Computed values

## pyrochlore Lu2Sn2O7
MACE-MPA-0 (machine-learned potential) results
volume per atom: 13 Å³ per atom

## ScLiSSe (R3m)
PBEsol on HSE06 bands + SOC results
mean mobility of electrons over crystal directions at room temperature: 18.65 cm2/V·s
basal-plane electron mobility at room temperature: 22.90 cm2/V·s
300 K electron mobility along the crystallographic c-axis: 10.15 cm2/V·s
μh (300 K, directional average): 56.61 cm2/V·s
μh in the basal plane at room temperature: 77.93 cm2/V·s
hole mobility μh along [001] at room temperature: 13.96 cm2/V·s